Simulation summary

| formula | system | method | remark | quadrupole interaction constant C_Q of the ⁷¹Ga nucleus [MHz] |
|---|---|---|---|---|
| low-density a-InGaZnO₄ model with ρ = 5.24 g·cm⁻³ | Ga atom (bonded to 4 O at 1.77 to 1.93 Å), defect-free, quenched sample 7 | HSE06 on r2SCAN geometries | such values missed their lab check; a learned potential made the glass | 22.0 |